Calculated properties

rhombohedral Zn3Cu2Ni2Ge [R-3m, rhombohedral], (11-20) face
functional: RPBE
remark: relaxed again to a volume 9% larger than its try's
E_ad of H using RPBE: -0.11 eV

monoclinic Al2Tb2CaGeTe8 [P2_1/m, monoclinic], (101) face
functional: r2SCAN+rVV10
specific surface energy: 0.47 J/m2

triclinic PbLi2O2 [P-1, triclinic]
functional: HSEsol
volume per atom: 13.2 Å3/atom

Ba7Ge2S6 [Imm2], neutral S vacancy, S-rich
functional: DFT-r2SCAN
ΔE_f: 4.21 eV

monoclinic GaCu3Ca4 [Pm, monoclinic]
functional: DFT-r2SCAN
E_f: -0.19 eV/atom

orthorhombic SnPtTe [Pca2_1, orthorhombic]
functional: DFT-r2SCAN
E_f: -0.56 eV/atom

La3Y2Hf5N10 [R3m]
functional: DFT-r2SCAN
shear modulus of elasticity: 136 GPa
Young's modulus E: 332 GPa

tetragonal Pt26La9B10 [I4/mmm, tetragonal], C interstitial (C_i)
functional: DFT-r2SCAN
binding energy E_b of one inserted C atom: 0.91 eV
V(host + one C atom) − V(host): 6.3 Å³
change in total magnetization of the cell upon insertion of one C atom: 0.00 Bohr magnetons

double perovskite NbLuBa2O6
functional: DFT-HSE06
volume per atom: 14.7 Å3/atom

LiNi2SbTe2 [P63/mmc]
functional: DFT-r2SCAN
total magnetic moment per atom: 0.00 μB/atom

monoclinic SnHf18NiBe17Cs2Te17 [C2, monoclinic]
functional: r2SCAN+rVV10
average surface energy γ_avg of the Wulff particle: 0.35 J/m2
surface area fraction of the dominant form on the equilibrium crystal shape: 74 %
flatness of the crystal's equilibrium form: 6.7
elongation of the equilibrium crystal shape: 1.02
sphericity of the equilibrium crystal shape: 0.55
nanoparticle formation energy (size 5 nm): -0.517 eV/atom

orthorhombic SnGa3MgP5 [C222_1, orthorhombic]
functional: DFT-HSE06
calculated minimum direct band gap: 2.03 eV
calculated energy gap including spin-orbit interaction: 2.01 eV